low-density amorphous InGaZnO4 (5.24 g/cm³), O atom (bonded to 2 In and 1 Zn; 2.88 Å from the defect) at interstitial H (charge -1; as H on metal; nearest metals In at 1.8 Å, In at 2.9 Å, Zn at 3.3 Å, In at 3.4 Å and Zn at 3.5 Å) by HSE06 on r2SCAN geometries (remark: such values missed their lab check; a learned potential made the glass; usually not the lowest form at this charge) => C_Q(¹⁷O) 4.34 MHz